Simulation summary

When CuZr4P (112) in #124 is calculated with r2SCAN, the WF is 3.52 eV.
When Al11Tc4 (012) in #2 is calculated with r2SCAN, the WF is 4.17 eV.
We ran r2SCAN+rVV10 on Ru2Si (001) in #62 and found that its WF is 4.71 eV.
We ran r2SCAN on the (221) surface of Ti3Sn in Pm-3n and found that its WF is 3.70 eV.
When Mo5Ta7 (041) in #65 is calculated with r2SCAN, the WF is 4.39 eV.
We ran r2SCAN on Sn6NiEr2 (151) in #65 (spin-restricted) and found that its WF is 4.20 eV.
When the (311) surface of Y2Al2Ge3 in C2/m is calculated with r2SCAN, the WF is 3.94 eV.
When Dy4P3 (01-18) in #166 is calculated with r2SCAN, the WF is 3.34 eV.
We ran r2SCAN+rVV10 on the (001) surface of Nb8Ru in Fmmm and found that its WF is 4.66 eV.
We ran PBEsol on a (130) slab of ZrGe2 (zirconium digermanide) in #63 and found that its WF is 4.14 eV.
When Hf3Sc2Ge4 (102) in #14 is calculated with r2SCAN, the WF is 3.85 eV.
When NiMnAs (210) in #62 is calculated with r2SCAN, the WF is 4.44 eV.
We ran r2SCAN on Zr6Ge2O (100) in #128 and found that its WF is 3.07 eV.
We ran r2SCAN on Fe3ZrSi2 (21-30) in #191 and found that its WF is 3.86 eV.
When the (021) surface of Ca2Ni2Cu in Cmce (no spin) is calculated with r2SCAN+rVV10, the WF is 2.62 eV.
When Zr2HfC (10-17) in #166 is calculated with r2SCAN, the WF is 3.48 eV.